DFT results

## Si₀.₅Ge₀.₅(100)(2×1) surface with one chlorine atom bonded to each end of every dimer, surface Si atom (bonded to Cl, 2 Si and Ge; 3.4 Å below the adsorbate-free surface's top heavy atom) beside intact adsorbed RuO4, coverage 0.82 per nm²
PBEsol ΔSCF on r2SCAN+rVV10 geometries results
remark: its lab check passed, but had no case like this; one random arrangement of the alloy; at best metastable, as a reacted form is lower; a bond of the surface opens
core-level Si 2p3/2 binding energy (from the vacuum level of the adsorbate-free surface, calibrated to one measured line): 106.05 eV
core-level Si 2p3/2 binding-energy shift (relative to the substrate's own line): 0.69 eV

## bare Si(111), with adatoms and rest atoms (2×2), surface Si atom (bonded to 3 Si, and to Mo of the adsorbate; 1.2 Å below the adsorbate-free surface's top heavy atom) beside reacted MoO2Cl2 (split into ClMoO2 (on Si) and Cl (on Si)), coverage 0.65 per nm²
r2SCAN ΔSCF on r2SCAN+rVV10 geometries results
remark: its lab check passed, but had no case like this; the real surface's full reconstruction is left out; other products may be lower; less sure, as electrons probably drifted into a level that the hole pulls down
core-level Si 2p3/2 binding energy (from the vacuum level of the adsorbate-free surface, calibrated to one measured line): 103.92 eV
core-level Si 2p3/2 binding-energy shift (relative to the substrate's own line): -0.16 eV
final-state (screening) part of the Si 2p3/2 shift (relative to the substrate's own line): 0.03 eV